DFT results

La-substituted wurtzite Al0.75Sc0.25N (12.5% cation-site substitution), stress-free, one quasi-random Al30Sc12La6N48 cell, uniform polarization reversal through the layered hexagonal structure by r2SCAN+rVV10 → mean anion travel with respect to the cation sublattice 1.100 Å, effective charge per anion over the polarisation reversal path -2.99 e
wurtzite AlN with Hf on 12.5% of the cation sites and compensating vacancies on 4.17% of the cation sites, stress-free, one quasi-random Al40Hf6N48 cell, uniform polarization reversal through the layered hexagonal structure by r2SCAN+rVV10 → mean anion travel with respect to the cation sublattice 1.076 Å, effective charge per anion over the polarisation reversal path -2.97 e
Pca2₁ ZrO2 with 3.12% Sn on the cation sites, stress-free, one quasi-random Zr31SnO64 cell, uniform polarization reversal with the polar and spacer layers swapping roles by r2SCAN+rVV10 → mean anion travel with respect to the cation sublattice 0.568 Å, effective charge per anion over the polarisation reversal path -1.96 e
Pca2₁ Hf0.5Zr0.5O2 with 18.8% Sn on the cation sites, stress-free, one quasi-random Hf13Zr13Sn6O64 cell, uniform polarization reversal with oxygen crossing the cation planes, through Pbcm by r2SCAN+rVV10 → mean anion travel with respect to the cation sublattice 0.756 Å, effective charge per anion over the polarisation reversal path -2.06 e
Si-doped, O-deficient polar orthorhombic Pca2_1 ZrO2 with Si on 3.12% of cation sites and uncompensated vacancies on 3.12% of O sites, stress-free, one quasi-random Zr31SiO62 cell, uniform polarization reversal with oxygen crossing the cation planes, through Pbcm by r2SCAN+rVV10 → mean anion travel with respect to the cation sublattice 0.737 Å, effective charge per anion over the polarisation reversal path -2.07 e
polar orthorhombic (Pca21) HfO2 with C on 6.25% of the cation sites, stress-free, one quasi-random Hf30C2O64 cell, uniform polarization reversal through the tetragonal structure by r2SCAN+rVV10 (remark: the tetragonal structure is no minimum here, so the path may pass by others) → mean anion travel with respect to the cation sublattice 0.531 Å, effective charge per anion over the polarisation reversal path -1.96 e
polar orthorhombic (Pca21) ZrO2 with Sc on 6.25% of the cation sites and compensating vacancies on 1.56% of the O sites, (001) film at -2% biaxial strain, one quasi-random Zr30Sc2O63 cell, uniform polarization reversal through the tetragonal structure by r2SCAN+rVV10 → mean anion travel with respect to the cation sublattice 0.570 Å, effective charge per anion over the polarisation reversal path -2.04 e
polar orthorhombic (Pca21) ZrO2 with Ge on 6.25% of the cation sites, (111) film at +2% biaxial strain, one quasi-random Zr30Ge2O64 cell, uniform polarization reversal through the tetragonal structure by r2SCAN+rVV10 (remark: the polar phase is strongly distorted; the tetragonal structure is distorted) → mean anion travel with respect to the cation sublattice 0.393 Å, effective charge per anion over the polarisation reversal path -1.93 e
wurtzite AlN with 4.17% Mg and 4.17% Ti on the cation sublattice, stress-free, one quasi-random Al44Mg2Ti2N48 cell, uniform polarization reversal through the layered hexagonal structure by r2SCAN+rVV10 → mean anion travel with respect to the cation sublattice 1.167 Å, effective charge per anion over the polarisation reversal path -2.98 e
wurtzite Zn0.67Mg0.33O with uncompensated vacancies on 2.08% of the O sites, stress-free, one quasi-random Zn32Mg16O47 cell, uniform polarization reversal through the layered hexagonal structure by r2SCAN+rVV10 → mean anion travel with respect to the cation sublattice 1.203 Å, effective charge per anion over the polarisation reversal path -2.04 e
polar Pca2₁ HfO2 with cation-site fractions of 12.5% Gd and 12.5% Nb, stress-free, one quasi-random Hf24Gd4Nb4O64 cell, uniform polarization reversal through the tetragonal structure by r2SCAN+rVV10 → mean anion travel with respect to the cation sublattice 0.571 Å, effective charge per anion over the polarisation reversal path -1.97 e
polar orthorhombic (Pca21) ZrO2 with Ga on 3.12% of the cation sites and Nb on 3.12% of the cation sites, stress-free, one quasi-random Zr30GaNbO64 cell, uniform polarization reversal through the tetragonal structure by r2SCAN+rVV10 → mean anion travel with respect to the cation sublattice 0.548 Å, effective charge per anion over the polarisation reversal path -1.97 e